Crystal & Symmetry & Case & Functional & Result & experiment \\
\hline
hexagonal InGaO3 & P63/mmc & (10-10) surface & band alignment (HSE06, as a correction to r²SCAN+rVV10) & limiting barrier from GaAs by HSE06 -0.13 eV; barrier for electrons from GaAs by HSE06 -0.13 eV; barrier for holes from GaAs by HSE06 2.02 eV & - \\
macedonite (lead titanium oxide) & - & (110) surface & r²SCAN+rVV10 & semilocal ionisation energy 5.88 eV; semilocal electron affinity 3.81 eV & PbTiO3 (P4mm): ionisation energy 6.9 eV (valence band maximum relative to vacuum) \\
tetragonal Os2AuAl3 & P4/mmm & - & r²SCAN & formation energy -0.48 eV/atom & - \\
tetragonal Sr3Sc2O5Cl2 & I4/mmm & - & DD-r²SCANH with spin-orbit coupling & computed band gap 7.19 eV & - \\
cubic AcAuPb & F-43m & (110) surface & r²SCAN & surface energy 0.91 J/m2 & - \\
hexagonal SrPt & P63/mmc & (10-10) surface & PBE & surface energy 0.64 J/m2 & - \\
SrPd & Pm-3m & (110) surface & r²SCAN+rVV10 & work function 2.82 eV & - \\
hexagonal Ti2CuN & P63/mmc & - & r²SCAN & volume 12.4 Å³/atom & - \\